First-principles data

Calculations on the reaction RuCp2 → C10H9Ru* + H* (by C-H scission, with the H going to the surface's N; RuCp2 = bis(cyclopentadienyl)ruthenium) at a full inhibitor layer of butanethiol (bound by BuSH → C4H9S* + ½ H2; 5.6 per nm²) on bare TiN(100) (1.78 nm² cell, gas at 10 Pa) with transition-state theory on rev-vdW-DF2//r2SCAN+rVV10 (remark: not checked against measurements; from a constrained structure, not a true saddle; the final products' energy is unknown; the inhibitors move aside, over an unknown barrier; the reference layer relaxed to a lower form; with estimated vibrations) yield a log10(net TOF / s⁻¹) at 150 °C, without competing reactions of -74.9, a log10(net TOF / s⁻¹) at 250 °C, without competing reactions of -60.6 and a log10(net TOF / s⁻¹) at 350 °C, without competing reactions of -50.8.
Calculations on the reaction [C6H5N]H* + Hf(NMe2)4 → [C6H5N]Hf(NMe2)3* + HNMe2 (Hf(NMe2)4 = tetrakis(dimethylamido)hafnium) at a full inhibitor layer of aniline (bound by aniline → C6H6N* + ½ H2; 2.0 per nm²), less one molecule per cell, on bare Co(0001) surface (1.47 nm² periodic slab, gas held at 10 Pa) with transition-state theory on r2SCAN+rVV10 (remark: not checked against measurements; with estimated vibrations) yield an Arrhenius activation energy of the reaction from the adsorbed state at 250 °C of 0.43 eV, a log10 of the pre-exponential factor for the reaction from the adsorbed state in s⁻¹ at 250 °C of 9.9, a decadic logarithm of the rate coefficient in s⁻¹ for reaction out of the adsorbed state at 250 °C of 5.8, a log10 kr (reverse reaction, kr in s⁻¹) at 250 °C of 4.6, an Arrhenius activation energy for desorption of the gaseous product at 250 °C of 0.48 eV and a lg(A/s⁻¹), desorption of the gaseous product, T = 250 °C of 16.8.